DFT results

HfO2(001) (monoclinic, aminated, 3.8 bridging NH2 + 3.8 bridging OH per nm²), surface Hf atom (bonded to 5 O and N, and to O of the adsorbate; 1.2 Å below the adsorbate-free surface's top heavy atom) beside intact adsorbed HCOOH, surface coverage 0.95 nm⁻² by PBEsol ΔSCF on r2SCAN+rVV10 geometries (remark: its lab check passed, but had no case like this; the surface is metastable, as it has a lower form; at best metastable, as a reacted form is lower; less sure for a transition metal in a compound) -> Hf 4f7/2 chemical shift referenced to the substrate's own Hf 4f7/2 line -0.07 eV